First-principles data

At the DFT-r2SCAN level, F on C's site next to Ti on Si's site in 4H-SiC (space group P63mc) (in its lowest form at each charge) (remark: not checked against measurements) shows a V_rel (q = +3, EF = VBM) of 8.3 Å^3, a relaxation volume ΔV_rel of the +3 charge state, Fermi energy at the conduction band edge of 9.4 Å^3, a change in formation energy per unit tensile biaxial strain in the (001) plane for charge state +3 with the Fermi level at the valence band maximum of -350 meV/%, a rate of change of the formation energy with uniaxial-stress tensile strain along [100], q = +3, Fermi energy at the valence band edge, lowest value over orientations of -148 meV/% and a max. dE_f/dε over orientations (uniaxial stress ∥ [100], tensile ε > 0, q = +3, EF = E_VBM) of -127 meV/%.